{"formula": "Hf4Ir2Pd2Sn2SbAs", "sg": "Pm", "xc": "r2SCAN meta-GGA", "magnetic moment per atom [μ_B/atom]": 0.00}
{"formula": "Ra4ThO6", "sg": "R-3c", "xc": "r2SCAN meta-GGA", "mean atomic volume [A^3/atom]": 21.5}
{"formula": "NaTi2O3", "sg": "P-3m1", "xc": "r2SCAN meta-GGA", "calculated density [g/cm3]": 4.45, "energy above the convex hull of competing phases [meV per atom]": 66, "energy of cohesion [eV atom⁻¹]": 5.83, "total DOS at the Fermi energy [per eV per atom]": 0.13}
{"formula": "In6Sb2As3P", "sg": "P1", "xc": "HSE06 hybrid DFT", "theoretical direct gap Eg^dir [eV]": 0.57, "theoretical band gap in the presence of spin-orbit coupling [eV]": 0.42}
{"formula": "Zr(CN2)2", "sg": "P4_2/mnm", "xc": "r2SCAN meta-GGA", "formation enthalpy [eV atom⁻¹]": -0.55}
{"formula": "CsLaMgTe3", "sg": "Cmcm", "case": "Mg-site Li (Li_{Mg})", "xc": "the study of a defect (r²SCAN, against HSE06's band edges, with one trapped carrier's self-interaction removed)", "E_form (mid-gap Fermi level, growth conditions favoring the defect) [eV]": 0.07, "acceptor PL peak energy [eV]": 1.39}
{"formula": "TlBr", "sg": "Cmcm", "xc": "r²SCAN+rVV10", "formation enthalpy [eV atom⁻¹]": -0.94, "experiment": "TlBr (CsCl type, Pm-3m): formation enthalpy = -173 kJ/mol, or -0.897 eV/atom"}
{"formula": "L12-ordered Fe3Pt", "xc": "r2SCAN meta-GGA", "calculated density [g/cm3]": 11.45, "energy above the convex hull of competing phases [meV per atom]": 53, "energy of cohesion [eV atom⁻¹]": 5.07, "total DOS at the Fermi energy [per eV per atom]": 0.93}